Computed values

r2SCAN+rVV10 gives Rb3Pb2I2Br5 [I4/mmm, tetragonal] a ΔE_hull of 58 meV per atom, a cohesive energy per atom of 2.99 eV per atom, a ρ_calc of 4.34 g/cm³ and an E_form (SOC) of -1.358 eV per atom.

r²SCAN predicts that LiCa3PtO6 [R-3c] has a 3d-projected local density of states at the Fermi level per eV per calcium atom of 0.040, a 5d-projected local density of states at the Fermi level per eV per platinum atom of 1.44 and a 2p-projected local density of states at the Fermi level per eV per oxygen atom of 0.41.

HSE predicts that Sr4PCl5 [Immm, orthorhombic] has a theoretical E_gap of 2.69 eV.

r2SCAN+rVV10 gives TaO2Cl [Cmcm] an electron effective mass m* of 0.51 m₀.